Simulation summary

(331)-oriented Dy$_4$NiIn surface [F-43m], no spin by r²SCAN => surface energy σ 1.19 J m⁻²
Sc$_5$Bi$_3$ [Pnma] by r²SCAN (remark: the magnetic order is undecided) => magnetic moment 0.18 Bohr magnetons per atom
Be$_2$SnGeP$_4$ [I-4] by r²SCAN => E$_f$ -0.31 eV/atom
MgFeGaO$_4$ [Imma] by r2SCAN+U => rigidity modulus 79 GPa, Young modulus 207 GPa
HfGeO4 [I41/amd] by r²SCAN => theoretical density 7.52 g cm⁻³, energy relative to the most stable decomposition products 24 meV/atom, atomisation energy per atom 6.40 eV/atom
TlScSe$_2$ [R-3m] by the RPA on a reaction (on r2SCAN's orbitals) => RPA energy of the decomposition reaction yielding solid selenium 1.87 eV per Se atom
Hf2GaSi [P21/m], (111) surface by r²SCAN => WF 4.40 eV
VNi [P4/mmm] by r²SCAN => E$_f$ -0.18 eV/atom
(114)-oriented Mn$_5$SiB$_2$ surface [I4/mcm] by r²SCAN => surface energy σ 2.38 J m⁻²
Mn$_3$Co$_4$Al [I4/mmm] by r²SCAN => theoretical density 7.79 g cm⁻³, energy relative to the most stable decomposition products 45 meV/atom, atomisation energy per atom 4.25 eV/atom, density of states at the Fermi level 0.52 per eV per atom
NaLiZnTe2 [P3m1] by r2SCAN+rVV10 => theoretical density 4.53 g cm⁻³, energy relative to the most stable decomposition products 17 meV/atom, atomisation energy per atom 2.79 eV/atom
Ca$_4$MnO$_5$ [C2/m] by r2SCAN+U => magnetic moment 0.00 Bohr magnetons per atom
TaNbO$_4$ [C2/m] by r²SCAN => mean atomic volume 11.6 A^3/atom
Y$_2$ZrN$_3$ [C2/m] by r²SCAN => E$_f$ -1.97 eV/atom
sodium lanthanum oxide [I4$_1$/amd] by r²SCAN => theoretical density 4.90 g cm⁻³, energy relative to the most stable decomposition products -68 meV/atom, atomisation energy per atom 5.56 eV/atom
KPaO$_3$ [Pm-3m] by the RPA on the volume (on r2SCAN's orbitals) => RPA equilibrium volume 16.61 A^3/atom
MgTe$_2$O$_5$ [Pbcn] by HSE06 => calculated bandgap 3.34 eV
α-strontium manganese trioxide [P6$_3$/mmc] by r2SCAN+U => rigidity modulus 82 GPa, Young modulus 205 GPa
Er2Fe2Ge2C [C2/m] by r2SCAN+DMFT at 600 K with a fixed double counting, paramagnetic (remark: 4f levels left out; 4f moments left out) => DMFT spectral gap in the paramagnetic state 0.0 eV, DMFT mass enhancement 1.33, electronic specific heat coefficient γ per formula unit from dynamical mean-field theory 16.4 mJ/(mol K²), maximum DMFT instantaneous local moment √⟨m_z²⟩ 1.80 Bohr magnetons, maximum single-axis long-lived local moment of the paramagnetic phase from DMFT 0.33 Bohr magnetons
(100)-oriented sodium hexafluorophosphate surface [Fm-3m] by r2SCAN+rVV10 => IP 9.81 eV
Co$_2$CuGe$_2$ [Pmma] by r²SCAN => mean atomic volume 12.6 A^3/atom
Li$_2$MgH$_4$ [Pbam] by derived from DFT (r2SCAN) => band gap of the r2SCAN starting point for G0W0 4.15 eV
(01-18)-oriented MnPt$_2$Al$_4$ surface [R-3m] by r²SCAN => WF 4.71 eV
AgAl3As2Te2 [P-4m2] by HSE06 => calculated smallest direct gap 1.66 eV, calculated E$_g$^SOC 1.50 eV